Simulation summary

Compound, Case, Functional, Remark, W 4f core-level shift vs. the average line in pristine monolayer WSe2 [eV]
amorphous HfO2 on monolayer WSe2, W atom (bonded to 1 F at 2.22 Å and 5 Se at 2.49 to 2.53 Å; bonded to the added F; 3.1 Å into the monolayer WSe2 from the other interface) at a Se vacancy with added 2 F (charge 0; 1.3 Å into the monolayer WSe2 from the interface) in a stack, HSE06 ΔSCF on HSE06+D3(BJ) geometries, atoms' shifts narrowly missed their lab check; one small model of the interface, 0.60